First-principles data

Calculations on the band of the rock of CH3 bonded to Si (the 2nd highest in wavenumber of 3 such; one mode per cell) at the reacting site after the step O-H* + O-SiMe2(NMe2)* → (O)2SiMe2* + HNMe2 (earlier: SiMe2(NMe2)2 binds at O-H and loses NMe2 as HNMe2) on amorphous SiO2 with 4.1 OH per nm² (1.5 nm² cell) with r²SCAN+rVV10 (remark: such values missed their lab check in r2SCAN+rVV10; one small patch, and a learned potential made the glass; the product may have lower forms) yield a ν̃_harm of 747 cm-1 and a vibrational wavenumber in the harmonic approximation with hydrogen exchanged for deuterium of 576 cm-1.